DFT results

## Ti15Al6Bi2As (space group Fmmm), on the lattice of Ti15In6Bi2As
HSE06 results
density of states within about 0.4 eV of the Fermi level: 0.558 states/eV per atom

## PuCu2Si2 (space group I4/mmm)
LDA results
density of states within about 0.4 eV of the Fermi level: 1.377 states/eV per atom
largest spin moment on one atom: 4.734 μB

## Co2PtSc (space group P4/mmm), udud magnetic order
HSE06 results
remark: doubtful: the cells may be in different spin or electronic states, so their differences needn't come from the stated change
density of states within about 0.4 eV of the Fermi level: 0.323 states/eV per atom
energy relative to the parallel start: 40.28 meV per Co atom

## V2MoTe6 (space group P-1)
r2SCAN results
remark: doubtful
density of states within about 0.4 eV of the Fermi level: 0.499 states/eV per atom
spin polarisation near the Fermi level: 24.64 %
largest spin moment on one atom: 1.660 μB

## güggenite (Cu2MgO3), uniaxial strain ∥ [100]: +1%
PBEsol results
remark: doubtful: the average over energy may be far from the value at the Fermi level itself, and can even change the other way
density of states within about 0.4 eV of the Fermi level: 0.360 states/eV per atom

## Nb4Mo2Co7 (space group R3m), +3.6% biaxial strain in the (0001) plane
r2SCAN results
density of states within about 0.4 eV of the Fermi level: 1.076 states/eV per atom
spin polarisation near the Fermi level: -17.35 %
largest spin moment on one atom: 1.945 μB

## AlCr2Ta2C3 (space group P6_3/mmc), biaxially strained by +1% in the (0001) plane
PBEsol results
density of states within about 0.4 eV of the Fermi level: 0.476 states/eV per atom
spin polarisation near the Fermi level: 9.99 %
largest spin moment on one atom: 1.050 μB
energy relative to the unstrained cell: 2.721 meV/atom
mean in-plane stress, positive in tension: 4.133 GPa

## Mg2HgBN3 (space group I4/mmm)
LDA results
density of states within about 0.4 eV of the Fermi level: 0.164 states/eV per atom

## Pd9FeTi2 (space group P4/mmm), +1.5% [001]/[100] shear strain
PBEsol results
density of states within about 0.4 eV of the Fermi level: 0.623 states/eV per atom
spin polarisation near the Fermi level: -26.69 %
largest spin moment on one atom: 3.422 μB
energy relative to the unstrained cell: 1.253 meV/atom
shear stress: 1.861 GPa

## Sn6Ru5Co (space group C2/m)
PBEsol results
density of states within about 0.4 eV of the Fermi level: 1.085 states/eV per atom
spin polarisation near the Fermi level: -23.72 %
largest spin moment on one atom: 1.139 μB

## Pd4Ni2Co6Fe3 (space group P1)
PBEsol results
density of states within about 0.4 eV of the Fermi level: 1.200 states/eV per atom
spin polarisation near the Fermi level: -60.67 %
largest spin moment on one atom: 2.629 μB
energy relative to the Cm order with 67% unlike pairs: -0.436 meV/atom

## Sn3Si3C4Ge2 (space group Cm)
LAK results
density of states within about 0.4 eV of the Fermi level: 0.095 states/eV per atom

## Co2Pt5Zr (space group I4/mmm), FM
HSE06 results
density of states within about 0.4 eV of the Fermi level: 0.340 states/eV per atom
spin polarisation near the Fermi level: -6.30 %
largest spin moment on one atom: 2.487 μB

## NiCr5Nb6 (space group Immm), uniaxial strain ∥ [001]: -3.6%
r2SCAN+SOC results
density of states within about 0.4 eV of the Fermi level: 0.898 states/eV per atom

## MnFe7B8 (space group Cm)
PBEsol results
density of states within about 0.4 eV of the Fermi level: 0.740 states/eV per atom
spin polarisation near the Fermi level: -62.44 %
largest spin moment on one atom: 1.647 μB

## CoPt2 (space group Immm), spins parallel
LDA results
density of states within about 0.4 eV of the Fermi level: 1.264 states/eV per atom
spin polarisation near the Fermi level: -28.97 %
largest spin moment on one atom: 1.855 μB